Q: What does SCAN give for tetragonal HgInGaTe₄ (I4̄)?
A: The orientationally averaged effective hole mass (harmonic average) is 0.173 mₑ.

Q: What does revPBE give for orthorhombic Cs₂TeSe₂ (Cmc2₁)?
A: The orientationally averaged effective hole mass (harmonic average) is 1.742 mₑ.

Q: What does PBEsol give for tetragonal Cs₂PbSnBr₂Cl₄ (I4/mmm)?
A: The orientationally averaged effective hole mass (harmonic average) is 0.097 mₑ.

Task: estimate the r2SCAN result for tetragonal Na₂Li₄CdCl₈ (I4/mmm) (remark: doubtful).
Answer: orientationally averaged effective hole mass (harmonic average) 1.797 mₑ

Q: What does r2SCAN give for an ultrathin sheet of monoclinic Zr₂Se₃S (Cm) (1-layer-thick film)?
A: The orientationally averaged effective hole mass (harmonic average) is 0.206 mₑ.

Q: What does LDA give for a sheet of O1-NiO2 (P-3m1) (4 layers) (remark: doubtful)?
A: The orientationally averaged effective hole mass (harmonic average) is 3.123 mₑ.

Task: estimate the PBEsol result for monoclinic Lu₄Ag₂LiCuS₈ (Cm).
Answer: orientationally averaged effective hole mass (harmonic average) 0.569 mₑ and ΔH_mix relative to Lu₂AgCuS₄ (Pm) and Lu₂AgLiS₄ (Pm) 4.146 meV atom⁻¹

Task: estimate the PBEsol result for tetragonal Pb₄HfZrTi₂O₁₂ (I4mm).
Answer: orientationally averaged effective hole mass (harmonic average) 0.515 mₑ and ΔH_mix relative to Pb₂ZrTiO₆ (P4mm) and Pb₂HfTiO₆ (P4mm) 0.255 meV atom⁻¹

Q: What does GFN1-xTB (tight binding) give for tetragonal MoWSe₆ (P4cc)?
A: The orientationally averaged effective hole mass (harmonic average) is 0.813 mₑ and the maximum phonon frequency at Γ (simulation cell) is 397.9 cm-1.

Q: What does PBEsol give for monoclinic YScInAlN₄ (Pm)?
A: The orientationally averaged effective hole mass (harmonic average) is 0.456 mₑ and the ΔH_mix relative to YSc₂AlN₄ (R3m) and YIn₂AlN₄ (R3m) is 26.32 meV atom⁻¹.

Task: estimate the PBE+D3 result for Zn4Sn2SiGeN8 (P1).
Answer: orientationally averaged effective hole mass (harmonic average) 0.492 mₑ

Task: estimate the PBEsol result for monoclinic HfSnW₂O₁₀ (Pm).
Answer: orientationally averaged effective hole mass (harmonic average) 2.142 mₑ and ΔH_mix relative to SnWO₅ (Pm) and HfWO₅ (Pm) 12.81 meV atom⁻¹